First-principles data

metal–ferroelectric–metal stack (P4mm KNbO3 (001) film, NiAl (001) electrodes with Ni termination, short-circuited), 16 cation planes, NbO2/KO terminated (bottom/top), CsCl-type NiAl electrodes strained to the film, abrupt monodomain model, P pointing toward the top interface, planes counted from the interface P points away from / r²SCAN+rVV10 (remark: not checked against measurements) / density of states at the Fermi level in cation plane 13 0.029 per eV per cation / density of states at the Fermi level in cation plane 14 0.0014 per eV per cation / density of states at the Fermi level in cation plane 15 0.18 per eV per cation / density of states at the Fermi level in cation plane 16 0.027 per eV per cation